DFT results

hexagonal Ba₂CsF₉Li₂Mg in P6₃/mmc by r²SCAN => magnetic moment per atom 0.00 Bohr magnetons per atom
orthorhombic O₄TcTi in Cmmm, element: Tc by PBEsol+U+V => mean U_LR 5.04 eV, mean linear-response V (metal–ligand) 1.29 eV, fraction of d character at the top of the valence band in PBEsol+U+V 28 %
Mn3Fe2SiO8 in P3m1 by r2SCAN+U => heat of formation -2.04 eV per atom
orthorhombic CoInO₅Sr₂ in Ima2 by a test of r2SCAN's magnetic order (no splitting calculated) => average altermagnetic spin splitting (HSE06) 0.000 eV